First-principles data

Formula & Symmetry & System & Theory & Remark & Result \\
\hline
bixbyite indium sesquioxide & - & Zn$_{\mathrm{In}}$–Zr$_{\mathrm{In}}$ pair, charge 0, on the In site with 6 O at 2.18 Å and the In site with 6 O at 2.13 to 2.23 Å, atom: O with 2 In at 2.13 to 2.19 Å, 1 Zr at 2.14 Å and 1 Zn at 2.24 Å, 2.1 Å from the defect & HSE06 ΔSCF on r2SCAN geometries & such values missed their lab check & O 1s BE shift vs. pristine crystal -0.13 eV \\
Zr segregant at the coincidence interface between Rh(111) and β-Si$_3$N$_4$(0001) & - & most stable interstitial site, one solute atom per 1.56 nm², matched at 25:3 surface cells, rotated by 30°, Si3N4 strained by 2% and 2% & r²SCAN & not checked against measurements; an idealized interface, with no sites tried inside the Si3N4 & segregation energy relative to a substitutional site in bulk Rh (negative = favorable segregation) -1.14 eV \\
reactant complex of the gas-phase ligand exchange ScCp2Cl + Si2H6 → ScHCp2 + SiH3SiH2Cl & - & singlet & ωB97X-D3(BJ) & - & Si-Cl bond distance (bond that forms during the reaction) 3.17 angstrom; Si–Cl Mayer BO (bond made in the reaction) 0.06 \\
H$_3$PO$_4$-mediated Hf–O bond scission in the HfO$_2$ model cluster Hf(OH)$_3$-OHf(OH)$_3$ in water & - & 1 further explicit water, etchant at 1 mol/L, a path on which the metal first binds the new group & r2SCAN-D4/SMD//B3LYP-D4 & this method missed its lab check; includes the metal's uptake of water; the metal may hold too few waters; forms with a further bridge, which can be much lower, were left out & relative Gibbs energy of TS4 (Hf-O bond breaking, 25 °C, separated reactants set to zero) -71.1 kJ/mol; free energy of the product complex with respect to the isolated reactants at 25 °C -77.3 kJ/mol \\
baddeleyite-type hafnium dioxide & - & Lu$_{\mathrm{Hf}}$–Ti$_{\mathrm{Hf}}$ pair, charge -1, atom: Ti with 7 O at 1.83 to 2.41 Å, part of the defect & r2SCAN ΔSCF & such values missed their lab check, which had only other elements & Ti 2p XPS chemical shift vs. Ti on the Hf site (q = 0) -0.30 eV; initial-state contribution to the Ti 2p core-level shift relative to substitutional Ti on the Hf site in charge state 0 -0.37 eV; core-hole screening contribution to the Ti 2p binding-energy shift with respect to substitutional Ti_Hf with charge 0 0.07 eV \\
HNMe2 adsorbed on bare β-Si3N4(10-10) & - & coverage 0.76 per nm², intact & r2SCAN+rVV10 & a bond of the surface opens & net QTAIM charge of the adsorbate 0.06 e; adsorbate-induced shift of the vacuum level -1.47 eV \\
a-In–Ga–Zn–O with cation ratio In:Ga:Zn = 3:1:2 & - & O atom (bonded to 3 In and 1 Zn; 2.92 Å from the defect) at an O vacancy holding two H (charge 0; as two H on metals; the missing O was bonded to 4 In; nearest metals In at 2.1 Å, In at 2.2 Å, In at 2.5 Å, In at 2.5 Å and Ga at 3.6 Å) & LAK on r2SCAN geometries & such values missed their lab check; a learned potential made the glass; the sign means little, as η is near 1 & ¹⁷O quadrupolar coupling constant C_Q 2.55 MHz \\
alpha-cristobalite SiO$_2$ (101) surface carrying 4.9 × 10¹⁴ single silanols/cm² & - & band of the Hf-O stretch of O bonded to Hf and Ti (mixed with the Hf-O stretch of OH bonded to Hf; one mode per cell) at the reacting site after the step Hf-O-H* + Ti(OMe)4 → Hf-O-Ti(OMe)3* + MeOH (earlier: HfCl4 binds at O-H and loses Cl as HCl, then H2O replaces the grafted group's Cl with OH, releasing HCl (three times)), 1.6 nm² cell & GGA-PBEsol & such values missed their lab check in r2SCAN+rVV10; the product may have lower forms; less sure, as it couples to atoms that were held & harmonic frequency ω 478 cm^-1 \\
uncoated GaN(10-10) substrate & - & ordered monolayer of the thiol C11H22S (R-SH → RS* + H*, R = undec-10-enyl, H* on a surface anion) & r2SCAN+rVV10 on rev-vdW-DF2 geometries & not checked against measurements; a small difference, which magnifies errors & energy change per molecule added on taking the packing density from 2.43 to 3.04 per nm² (negative if energy is released) -4.3 eV; energy change per molecule added on taking the packing density from 3.04 to 4.06 per nm² (negative if energy is released) -3.5 eV \\
HfF4(-111) & - & top Hf atom (originally bonded to 6 F) carrying 4 H (the surface has 4 F fewer), 1.78 nm² cell & r2SCAN+rVV10 & - & Bader charge q of the hafnium atom 2.46 e; total Bader charge on the ligands -2.14 e; outward atomic displacement of Hf -0.82 angstrom; shortest Hf-surface bond distance, d$_{min}$ 2.11 angstrom; CN of Hf to the surface (remaining bonds, excluding ligands) 2 \\
ZnInGaO4 & R3m & Fe on In's site, ordered model, charge +1, 4 unpaired electrons, no free-carrier scattering, 1e20 defects/cm³, averaged over directions & PBEsol (partly with r2SCAN force constants) + T-matrix and Boltzmann transport & the same calculation in r2SCAN missed its lab check on dopants that give free carriers; leaves out scattering by the defect's spin or reorientation; the change in the bonds probably reaches beyond the atoms calculated; the real, disordered material conducts heat much less well & κ$_L$ (300 K, defect mass perturbation only) 21.9 W/m-K \\
Al$_7$BN$_8$ & Cm & W$_{\mathrm{i}}$ defect, an ordered alloy & r²SCAN & this charge state isn't settled & shortest W–B separation, defect charge -2 1.89 angstrom \\
amorphous indium gallium oxide with an atomic In:Ga ratio of 1:5 & - & Ga atom (neighbours O at 1.81, 1.84, 1.85 and 1.88 Å; nearest metal Ga at 2.99 Å; 2.52 Å from the defect) at interstitial H (charge +1; as a hydroxyl; nearest metals Ga at 2.3 Å, Ga at 2.5 Å, Ga at 2.7 Å, In at 2.9 Å and In at 3.1 Å) & r²SCAN & such values missed their lab check; a learned potential made the glass & ⁷¹Ga quadrupole coupling C_Q (eQV_zz/h) 19.8 MHz; asymmetry η$_Q$ of the quadrupole coupling tensor 0.47 \\
silicon dangling bond with two Si neighbors and one O neighbor, near the interface between Si(001) and HfSiO$_4$ & - & 0.6 Å into the Si from interface 2, the lower (001) face of Si against HfSiO4, total charge 0, reaction: Si-H + H2O → Si-OH + H2 & HISS & one path at one site in one model; not checked against measurements & forward reaction barrier 1.72 eV; activation energy of the reverse reaction 1.44 eV; reaction energy 0.27 eV \\
amorphous In-Zn oxide (In:Zn = 1:2) & - & In atom (bonded to 5 O; 2.64 Å from the defect) at interstitial H (charge +1; as a hydroxyl; nearest metals Zn at 2.4 Å, Zn at 2.4 Å, Zn at 2.5 Å, Zn at 2.6 Å and In at 2.6 Å) & r²SCAN & such values missed their lab check, which had only other elements; a learned potential made the glass & ¹¹⁵In NMR quadrupolar coupling parameter C_Q 379 MHz; asymmetry η$_Q$ of the quadrupole coupling tensor 0.08 \\
gas-phase TaHF$_4$···AlH$_3$ adduct formed prior to ligand exchange to TaH$_2$F$_3$ and AlH$_2$F & - & singlet & PW6B95-D3(BJ)//ωB97X-D3(BJ) & not checked against measurements & H − H(separated reactants) at 298 K -110.4 kJ/mol \\